Simulation summary

Au2 Nb4 Ta5 [P$\bar{1}$, triclinic] by r2SCAN => gold electric field gradient (V$_{zz}$) 7.98 ×10²¹ V/m², quadrupole asymmetry parameter for gold 0.37, unsigned quadrupole coupling constant (QCC) of Au 105 MHz, position of the highest-frequency peak in the gold NQR spectrum 53.9 MHz
Hf2 Ni2 Pt1 [P4/mbm, tetragonal] by r2SCAN => platinum electric field gradient (V$_{zz}$) 30.4 ×10²¹ V/m², quadrupole asymmetry parameter for platinum 0.00
Au4 Lu1 [I4/m, tetragonal] by r2SCAN => gold electric field gradient (V$_{zz}$) -7.66 ×10²¹ V/m², quadrupole asymmetry parameter for gold 0.69
Al1 Ga2 Ir2 Ni1 Zr3 [Amm2, orthorhombic] by r2SCAN => iridium electric field gradient (V$_{zz}$) 42.4 ×10²¹ V/m², quadrupole asymmetry parameter for iridium 0.15